DFT-r2SCAN gives an Sn atom occupying an Ta site in amorphous Ni<sub>50</sub>Ta<sub>50</sub> (unweighted average over sites) (remark: a learned potential made the glass) an electrons lost by Sn according to Bader charge analysis of -0.27 e, a Sn Bader volume of 18.5 Å3, a magnetic moment of Sn of 0 μ_B and a d<sub>min</sub>(Sn–X), X = any neighbouring atom of 2.48 Å.
DFT-r2SCAN predicts that an extra Sn atom in amorphous SiOCN with 11% H (charge 0, mean over cells' lowest sites) (remark: the glass is a bond-switching model) has an electrons lost by Sn according to Bader charge analysis of 0.99 e and a total spin magnetic moment of 0.0 μ_B.
DFT-r2SCAN gives tin diffusing by the vacancy mechanism in TaN (tantalum nitride) [P-6m2, no. 187] (on the N sublattice, in a pair with one N vacancy) (remark: a structure wasn't relaxed in its final electronic state) a net atomic charge of Sn from Bader analysis, lowest-energy state of -0.72 e, a Sn magnetic moment in the lowest-energy configuration of 0 μ_B, a ΔV<sub>rel</sub> (ground state) of 21.1 Å3, a shortest Sn–Ta interatomic distance in the most stable configuration of 2.42 Å and a shortest Sn–N interatomic distance in the most stable configuration of 2.94 Å.
DFT-r2SCAN predicts that Va<sub>O</sub>-In<sub>Sn</sub> in alpha-tin monoxide (charge -1, atom: Sn with 3 O at 2.24 to 2.29 Å, 2.1 Å from the defect) (remark: the vacancy's electrons may be shared out unevenly) has a Sn Bader charge q (ground state) of 0.86 e and a defect-induced change in the Bader charge on tin of -0.46 e.
DFT-r2SCAN gives the point defect Sn<sub>N</sub> in V<sub>2</sub>N (divanadium nitride) [P-31m, no. 162] (lowest-energy inequivalent site) a QTAIM atomic charge q(Sn) of -1.06 e, a local magnetic moment on Sn of 0 μ_B, a relaxation volume ΔV<sub>rel</sub> of 19.1 Å3 and a nearest Sn–V separation of 2.36 Å.
r2SCAN on r2SCAN+rVV10 geometries predicts that a Sn atom (in C6H18N3Sn; bonded to 3 N, and to F of the surface) of reacted Sn(NMe2)4 (split into C6H18FN3Sn (with F from the slab, with no bond to the surface) and C2H6N (on Si)) on Si(100)-(2×1), with one F on each dimer atom (coverage 0.85 per nm²) (remark: other products may be lower) has a ground-state QTAIM charge of Sn of 2.18 e, a Bader charge of Sn with the core hole (hole charge included) of 2.39 e and a ΔN<sub>Bader</sub> of the adsorbate (core-hole state minus ground state, overestimates charge transfer) of 0.17.